DFT-HSE06 run on HfCuRbTe3 (No. 11) finished: computed E_g = 0.72 eV
DFT-HSE06 run on SnMnTl2Te4 (No. 121) finished: computed E_g = 1.08 eV
DD-RSH-CAM with spin-orbit coupling run on BaYCuS3 (Cmcm) finished: computed E_g = 2.61 eV
DFT-PBEsol run on Tl3CdSr4 (No. 139) finished: computed E_g = 0.00 eV
DFT-HSE06 run on HgCd4S5 (R3m) finished: computed E_g = 1.54 eV
DFT-HSE06 run on AlInMnS4 (No. 62) finished: computed E_g = 1.78 eV
DFT-HSE06 run on Sn3Os2 (No. 60) finished: computed E_g = 0.69 eV
r²SCANh run on BeCu2GeS4 (No. 82) finished: computed E_g = 2.09 eV
DFT-HSE06 run on BaBS3 (No. 14) finished: computed E_g = 3.82 eV
DFT-r2SCAN run on Al4Fe3Mn (No. 123) finished: computed E_g = 0.00 eV
DD-RSH-CAM with spin-orbit coupling run on Zn3BeS4 (R3m) finished: computed E_g = 4.51 eV
DFT-HSE06 run on Bi2O5S (No. 39) finished: computed E_g = 3.95 eV